Fm-3m KF(100) on P63/m Si3N4(10-10) by r2SCAN+rVV10 with HSE06 band edges → hole barrier from KF into Si$_3$N$_4$ -3.81 eV, electron barrier from Si$_3$N$_4$ into KF -1.20 eV
R-3c IrF3(01-12) on C2/c BiVO4(010) by r2SCAN+rVV10 with HSE06 band edges → hole barrier from IrF$_3$ into BiVO$_4$ 1.31 eV, electron barrier from BiVO$_4$ into IrF$_3$ 1.40 eV
SnO$_2$(100) grown on ε-GaSe(0001) by r2SCAN+rVV10 with HSE06 band edges → hole barrier from SnO$_2$ into GaSe -2.87 eV, electron barrier from GaSe into SnO$_2$ -1.79 eV
vertical PtTeSe/HfSe$_2$ heterostructure of monolayers by r2SCAN+rVV10 → binding energy between the layers 14.3 meV/Å², vdW gap width 3.40 Å, interlayer dipole step 0.0254 eV
ZrSe$_3$(001) grown on CaZn$_2$As$_2$(0001) by r2SCAN+rVV10 with HSE06 band edges → hole barrier from ZrSe$_3$ into CaZn$_2$As$_2$ -0.499 eV, electron barrier from CaZn$_2$As$_2$ into ZrSe$_3$ -0.766 eV
PdCoO$_2$(0001)/CaO(100) contact by r2SCAN+rVV10 with HSE06 band edges (remark: this method failed a lab check: a barrier's change between two metals on one substrate) → Φ$_{Bn}$ 2.00 eV, Φ$_{Bp}$ 3.31 eV
P63/m Nb3Se4(10-10) on P4/nmm Ba2OTe(001) by r2SCAN+rVV10 (remark: this method failed a lab check: work of separation) → interfacial work of separation 0.881 J/m²
Cu$_3$Au(111) on top of La$_2$SiO$_5$($\bar{1}$01) by r2SCAN+rVV10 (remark: this method failed a lab check: a work of adhesion's change between two substrates) → interfacial work of separation 0.940 J/m², interfacial work of adhesion (bounded above by 2γ of the metal) 0.937 J/m², contact angle 115 deg
1L ZrSe$_3$ contacted by TaC(100) by r2SCAN+rVV10 with HSE06 band edges (remark: the sheet didn't stay whole; this method failed a lab check: a barrier's change between two contacts, against spectra) → Φ$_{Bn}$ 0.335 eV, Φ$_{Bp}$ 0.889 eV
P42/mnm TiO2(100) on Pnnm FeSe2(001) by r2SCAN+rVV10 → interfacial work of separation 0.375 J/m², shortest interatomic distance across the interface 2.10 Å, dipole potential step across the interface 0.531 eV
Im-3m Li(110) on P4/nmm TaMoN(001), fit 2 by r2SCAN+rVV10 → interfacial work of separation 1.69 J/m², shortest interatomic distance across the interface 1.93 Å, interfacial contact potential 0.548 eV
GaAs/In$_{0.25}$Al$_{0.0625}$Ga$_{0.6875}$As$_{0.9375}$P$_{0.0625}$, strained to GaAs (001) by HSE06+SOC → electron barrier from GaAs into In$_{0.25}$Al$_{0.0625}$Ga$_{0.6875}$As$_{0.9375}$P$_{0.0625}$ -0.145 eV, hole barrier from GaAs into In$_{0.25}$Al$_{0.0625}$Ga$_{0.6875}$As$_{0.9375}$P$_{0.0625}$ -0.0366 eV, theoretical E$_g$(GaAs) 1.30 eV, theoretical E$_g$(In$_{0.25}$Al$_{0.0625}$Ga$_{0.6875}$As$_{0.9375}$P$_{0.0625}$) 1.12 eV
A15 W(110) on Cu$_6$Sn$_5$(100) by r2SCAN+rVV10 → interfacial work of separation 3.87 J/m², shortest interatomic distance across the interface 2.61 Å, interfacial contact potential 0.264 eV
Sr$_{0.7}$Si$_{0.3}$O$_{1.3}$/4H-SiC by r2SCAN with hybrid band edges (remark: a learned potential made the glass) → hole barrier from 4H-SiC into Sr$_{0.7}$Si$_{0.3}$O$_{1.3}$ 2.02 eV
MgAu(110) on Y$_2$SiO$_5$(20$\bar{1}$) by r2SCAN+rVV10 (remark: this method failed a lab check: work of separation) → interfacial work of separation 1.16 J/m²
Pnma SrCaSi(100) on I41/amd ZrSiO4(110) by r2SCAN+rVV10 with HSE06 band edges → hole barrier from SrCaSi into ZrSiO$_4$ 5.41 eV, electron barrier from ZrSiO$_4$ into SrCaSi -0.241 eV
BiO$_2$(111) grown on SnSe$_2$(0001) by r2SCAN+rVV10 with HSE06 band edges → hole barrier from BiO$_2$ into SnSe$_2$ -0.903 eV, electron barrier from SnSe$_2$ into BiO$_2$ 0.137 eV
LaLuO$_3$/SrSnO$_3$, strained to BaSn$_{0.75}$Ti$_{0.25}$O$_3$ (001) by a dielectric-dependent hybrid+SOC → hole barrier from LaLuO$_3$ into SrSnO$_3$ 0.959 eV, theoretical E$_g$(LaLuO$_3$) 6.59 eV, theoretical E$_g$(SrSnO$_3$) 4.07 eV
Pm-3m TmAu(110) on Pm-3m HoTl(110) by r2SCAN+rVV10 → interfacial work of separation 1.93 J/m², shortest interatomic distance across the interface 2.84 Å, interfacial contact potential -0.169 eV
Pnma YF3(010) on Cmce KO(010), fit 2 by r2SCAN+rVV10 → interfacial work of separation 0.262 J/m², shortest interatomic distance across the interface 2.53 Å, dipole potential step across the interface 0.675 eV
orthorhombic Ba4 Cu2 O9 Sc2 [Fmmm, orthorhombic] by r2SCAN → magnetic moment 0.00 μB per atom
Hg$_{0.25}$Cd$_{0.1875}$Mg$_{0.5625}$S/Zn$_{0.5625}$Mg$_{0.4375}$S$_{0.5625}$Se$_{0.4375}$, strained to GaAs (001) by HSE06+SOC → electron barrier from Hg$_{0.25}$Cd$_{0.1875}$Mg$_{0.5625}$S into Zn$_{0.5625}$Mg$_{0.4375}$S$_{0.5625}$Se$_{0.4375}$ 0.796 eV, hole barrier from Hg$_{0.25}$Cd$_{0.1875}$Mg$_{0.5625}$S into Zn$_{0.5625}$Mg$_{0.4375}$S$_{0.5625}$Se$_{0.4375}$ -0.189 eV, theoretical E$_g$(Hg$_{0.25}$Cd$_{0.1875}$Mg$_{0.5625}$S) 2.57 eV, theoretical E$_g$(Zn$_{0.5625}$Mg$_{0.4375}$S$_{0.5625}$Se$_{0.4375}$) 3.17 eV
V(110) on CaMoO$_4$(001) by r2SCAN+rVV10 → shortest interatomic distance across the interface 1.94 Å, dipole potential step across the interface 1.03 eV
Mo$_3$B$_2$(100) on Ni$_2$Si(001) by r2SCAN+rVV10 → interfacial work of separation 5.01 J/m², shortest interatomic distance across the interface 1.91 Å, interfacial contact potential -0.724 eV